r2SCAN predicts that face-centered cubic silver has a density of states within about 0.2 eV of the Fermi energy of 0.258 states/eV per atom, a mean Fermi velocity ⟨v$_{F}$⟩ of 14.71 10⁵ m/s, a polarization-averaged intraband plasma energy of 9.319 eV and a direction-averaged ρλ of 8.517 10⁻¹⁶ Ω m². Experiment gives it a plasma energy of 9 eV (approximate, Drude plasma energy).

LDA gives K$_{2}$TaBiO$_{6}$ (P4/mmm) (using the K$_{2}$TaNbO$_{6}$ cell parameters) a density of states within about 0.2 eV of the Fermi energy of 0.095 states/eV per atom.